Calculated properties

According to HISS, Ti on Hf's site in monoclinic HfO2 (space group P21/c) (net spin 0 μB at charge 0 and 1 μB at charge -1) (remark: such values missed their lab check) has a FWHM at 0 K of the luminescence from electron capture by a centre of charge 0 of 0.64 eV. At the r²SCAN level, S_Si in zinc-blende SiGe (ordered alloy, total magnetic moment 0 μB for q = +2 and 1 μB for q = +1) (remark: such values missed their lab check) shows a FWHM at 0 K of the luminescence from electron capture by a centre of charge +2 of 0.07 eV and a spectral width of the emission at T = 0 K (h⁺ capture, initial q = +1) of 0.07 eV. At the HISS level, the (Sc_Ga–Vac_Ga) defect complex in wurtzite gallium(III) nitride (net magnetization 2 μB (q = +1), 3 μB (q = 0)) (remark: may be a broken-symmetry spin state; the spin is unsure; the pair isn't bound at some charges; such values missed their lab check) shows a FWHM at 0 K of the luminescence from electron capture by a centre of charge +1 of 0.36 eV. At the HSE06 level, Ti_i in beta-silicon nitride (net magnetization 1 μB (q = -1), 0 μB (q = -2)) (remark: one charge is never the lowest (negative U); a lower electronic state was found; such values missed their lab check) shows a spectral width of the emission at T = 0 K (h⁺ capture, initial q = -2) of 0.61 eV. At the DD-r2SCAN level, As on Si's site next to interstitial H in alpha-quartz SiO2 (space group P3221) (net spin 1 μB at charge +1 and 0 μB at charge 0, in a metastable form at charge 0) (remark: one charge is never the lowest (negative U); such values missed their lab check) shows a FWHM at 0 K of the luminescence from electron capture by a centre of charge +1 of 0.68 eV and a spectral width of the emission at T = 0 K (h⁺ capture, initial q = 0) of 0.58 eV. At the HSE06 level, W_Ga in beta-gallium(III) oxide (6-fold O-coordinated Ga site, mean distance 2.00 Å, total magnetic moment 0 μB for q = +3 and 1 μB for q = +2) (remark: the host also self-traps holes; such values missed their lab check) shows a spectral width of the emission at T = 0 K (h⁺ capture, initial q = +2) of 0.54 eV. At the HSE06 level, a vacancy of As in zinc-blende GaAs (space group F-43m) (net spin 0 μB at charge +3 and 1 μB at charge +2) (remark: one charge is never the lowest (negative U); such values missed their lab check) shows a FWHM at 0 K of the luminescence from electron capture by a centre of charge +3 of 0.13 eV. At the r²SCAN level, Co on Si's site in 4H-SiC (space group P63mc) (on the hexagonal site of Si, net spin 4 μB at charge -1 and 3 μB at charge -2) (remark: the spin is unsure; such values missed their lab check) shows a FWHM at 0 K of the luminescence from electron capture by a centre of charge -1 of 0.33 eV and a spectral width of the emission at T = 0 K (h⁺ capture, initial q = -2) of 0.34 eV. At the HSE06 level, Cr_Al in sapphire (aluminum oxide) (net magnetization 2 μB (q = +1), 3 μB (q = 0)) (remark: such values missed their lab check) shows a FWHM at 0 K of the luminescence from electron capture by a centre of charge +1 of 0.78 eV. At the HSE06 level, the (Se_Si–O_i) defect complex in diamond cubic silicon (space group No. 227) (net magnetization 0 μB (q = +2), 1 μB (q = +1)) (remark: such values missed their lab check) shows a FWHM at 0 K of the luminescence from electron capture by a centre of charge +2 of 0.08 eV and a spectral width of the emission at T = 0 K (h⁺ capture, initial q = +1) of 0.08 eV. According to DD-r2SCAN, Vac_O in monoclinic zirconium dioxide (space group No. 14) (O site surrounded by 3 Zr atoms averaging 2.09 Å away, m_tot(q = +1) = 1 μB, m_tot(q = 0) = 0 μB, q = 0 not in its ground-state configuration) (remark: the host also self-traps holes; such values missed their lab check) has a spectral width of the emission at T = 0 K (h⁺ capture, initial q = 0) of 0.51 eV. At the DD-r2SCAN level, the (Vac_Ga–H_i) defect complex in InGaZnO4 (IGZO) (space group No. 10) (no cation disorder, net spin moment per supercell 1 μB in charge state -1 and 0 μB in charge state -2) (remark: one charge is never the lowest (negative U); such values missed their lab check) shows a FWHM at 0 K of the luminescence from electron capture by a centre of charge -1 of 0.50 eV and a spectral width of the emission at T = 0 K (h⁺ capture, initial q = -2) of 0.38 eV.